## Ba₂TiS₄ in Pnma, F-for-S substitution, site 4c at 0.19 0.25 0.4
r2SCAN+rVV10 with HSE06 band edges results
remark: further charges may be stable
zero phonon line (hole capture at charge 0): 2.40 eV
relaxation energy (hole capture at charge 0): 0.54 eV
mean phonon energy (hole capture at charge 0): 38 meV
lower bound on the Huang Rhys factor (hole capture at charge 0): 14.3
classical barrier to nonradiative capture (hole capture at charge 0): 1.57 eV
emission peak if radiative (hole capture at charge 0): 1.85 eV

## Ruddlesden–Popper BaLa₂In₂O₇, La-on-In antisite
r2SCAN with HSE06 band edges results
zero phonon line (electron capture at charge +1): 3.59 eV
relaxation energy (electron capture at charge +1): 1.07 eV
mean phonon energy (electron capture at charge +1): 50 meV
lower bound on the Huang Rhys factor (electron capture at charge +1): 21.2
classical barrier to nonradiative capture (electron capture at charge +1): 1.49 eV
emission peak if radiative (electron capture at charge +1): 2.52 eV